Computed values

An F atom (in C5HF6O2, which has no bond to the surface; bonded to C; one of 6 alike) of reacted hexafluoroacetylacetone (enol) (split into C5HF6O2 (with no bond to the surface) and H (on N)) on AlN(0001) with NH2 (θ = 3/4) and NH3 (θ = 1/4) coadsorbed on separate top-layer Al atoms (coverage 1.00 per nm²) was studied in r²SCAN+rVV10 (remark: the slab has an unscreened polarization field; other products may be lower), where its bond length F-C equals 1.34 Å and its height above the adsorbate-free surface's top heavy atom equals 3.1 Å.
An F atom (in C4F5; bonded to C, and to Ti of the surface) of reacted hexafluorobutadiene (split into C4F5 (on Ti) and F (on Ti)) on clean (100)-oriented TiN surface (coverage 0.86 per nm²) was studied in r²SCAN+rVV10 (remark: other products may be lower), where its bond length F-C equals 1.42 Å, its bond length F-Ti (to the surface) equals 2.32 Å and its height above the adsorbate-free surface's top heavy atom equals 2.2 Å.